Computed values

According to DFT (r2SCAN), the (113) surface plane of AgAl3As2Te2 (Fmm2, #42) has a surface energy of 0.57 J/m2.
At the r²SCAN+rVV10 level, the (100) surface plane of TeF6 (Pnma, #62) shows a surface energy of 0.13 J/m2.
According to r²SCAN+rVV10, the (21-30) surface of SrZnOSe (P63mc) has a surface energy of 0.77 J/m2.
According to DFT (r2SCAN), the (210) surface of Na2WO4 (Fd-3m) has a surface energy of 0.64 J/m2.
At the r²SCAN+rVV10 level, the (11-20) surface plane of magnesium gallium sulfide Mg3Ga2S6 (R3, #146) shows a surface energy of 0.62 J/m2.
According to r²SCAN+rVV10, the (101) surface plane of zinc indium aluminum selenide ZnInAlSe4 (I-4, #82) (remark: may be polar) has a surface energy of 0.59 J/m2.
According to DFT (r2SCAN), the (110) surface plane of Zr-Cu compound Zr4Cu3 (I4/mmm, #139) has a surface energy of 1.76 J/m2.
According to r²SCAN+rVV10, the (11-20) surface plane of Mg4Se3S (R3m, #160) has a surface energy of 0.65 J/m2.
At the DFT (r2SCAN) level, the (001) surface of Ba4Zr3TiO12 (P4/mmm) shows a surface energy of 1.06 J/m2.
At the DFT (r2SCAN) level, the (102) surface plane of melilite-type Ba2MgSi2O7 shows a surface energy of 1.03 J/m2.
At the DFT (r2SCAN) level, the (001) surface of Sc4Pt3Al16 (P4/mmm) shows a surface energy of 1.23 J/m2.
According to r²SCAN+rVV10, the (011) surface plane of SrGa2Se2S2 (Cccm, #66) has a surface energy of 0.39 J/m2.
According to DFT (r2SCAN), the (001) surface plane of molybdenum nickel boride MoNiB2 (Pnma, #62) (treated as non-magnetic) has a surface energy of 2.23 J/m2.
At the DFT (r2SCAN) level, the (10-14) surface plane of magnesium manganese titanium oxide MgMnTi2O6 (R3, #146) shows a surface energy of 1.07 J/m2.
According to DFT (r2SCAN), the (103) surface of BeGaAlTe4 (I-4) has a surface energy of 0.43 J/m2.
According to r²SCAN+rVV10, the (100) surface of Tl3VSe4 (I-43m) has a surface energy of 0.31 J/m2.